DFT results

formula & symmetry & case & method & result \\
\hline
tetragonal intermetallic Hf$_2$Pd$_9$Sn & P4/mmm & Au substituting for Pd (site 1 of 4), 1 in 18 & AM05 & density of states N(E) averaged over approximately E$_F$ ± 0.4 eV 0.252 states/eV per atom \\
hexagonal Hf$_4$GeC$_2$Bi & P-6m2 & Si substituting for Ge, 1 in 4 & HISS & density of states N(E) averaged over approximately E$_F$ ± 0.4 eV 0.335 states/eV per atom \\
NbPd14Zn & P4/mmm & - & optB88-vdW & density of states N(E) averaged over approximately E$_F$ ± 0.4 eV 1.006 states/eV per atom \\
hexagonal zirconium copper aluminum germanide (Zr$_3$CuAl$_3$Ge$_2$) & P-62m & neutral Ge vacancy defect, 27-atom cell & r2SCAN meta-GGA & density of states N(E) averaged over approximately E$_F$ ± 0.4 eV 0.498 states/eV per atom \\
Hf2GaAs3 & P-4m2 & - & DFT (PBEsol) & density of states N(E) averaged over approximately E$_F$ ± 0.4 eV 0.340 states/eV per atom \\
TiRu3RhAl3 & P4mm & - & r²SCAN+rVV10 & density of states N(E) averaged over approximately E$_F$ ± 0.4 eV 0.507 states/eV per atom \\
hexagonal intermetallic LaIr$_3$Ni$_2$ & P6/mmm & - & DFT (PBEsol) & density of states N(E) averaged over approximately E$_F$ ± 0.4 eV 0.927 states/eV per atom \\
tetragonal magnesium lanthanum yttrium oxide (MgLa$_2$YO) & P4/mmm & N substituting for O, 1 in 6 & r2SCAN meta-GGA & density of states N(E) averaged over approximately E$_F$ ± 0.4 eV 0.804 states/eV per atom \\
rhombohedral intermetallic Sc$_4$Ni$_2$ZnGa & R-3m & Li substituting for Ni, 1 in 8 & r²SCAN+rVV10 & density of states N(E) averaged over approximately E$_F$ ± 0.4 eV 0.621 states/eV per atom \\
Zr3AlC2 MAX phase & P63/mmc & Bi substituting for Zr (6-fold site), 1 in 18 & r2SCAN meta-GGA & density of states N(E) averaged over approximately E$_F$ ± 0.4 eV 0.295 states/eV per atom \\
tetragonal intermetallic BaAg$_3$Sn & I4mm & Cu substituting for Ag (5-fold site), 1 in 15 & r2SCAN meta-GGA & density of states N(E) averaged over approximately E$_F$ ± 0.4 eV 0.408 states/eV per atom \\
Mg2PdAu3Zn10 & Cm & - & DFT (PBEsol) & density of states N(E) averaged over approximately E$_F$ ± 0.4 eV 0.285 states/eV per atom \\
orthorhombic intermetallic Mg$_3$Zr$_2$Ga$_3$ & Pmmm & Li substituting for Mg (site 1 of 3), 1 in 12 & r²SCAN-L & density of states N(E) averaged over approximately E$_F$ ± 0.4 eV 0.349 states/eV per atom \\
triclinic intermetallic Pd$_2$Cu$_{13}$ & P-1 & - & BEEF-vdW & density of states N(E) averaged over approximately E$_F$ ± 0.4 eV 0.305 states/eV per atom \\
monoclinic intermetallic NbRh & P2/m & Cu substituting for Rh (site 2 of 2), 1 in 12 & OFR2 & density of states N(E) averaged over approximately E$_F$ ± 0.4 eV 0.923 states/eV per atom \\
orthorhombic intermetallic Hf$_2$ZrTi$_3$Sn$_3$ & Amm2 & - & MS-B86bl & density of states N(E) averaged over approximately E$_F$ ± 0.4 eV 0.693 states/eV per atom; alloy formation enthalpy from the P-62m parent compounds ZrTiSn and HfTiSn 0.636 meV per atom \\